Simulation summary

HSE06@PBE gives SnHfO4 (Cmmm, #65) a theoretical E_gap of 3.91 eV.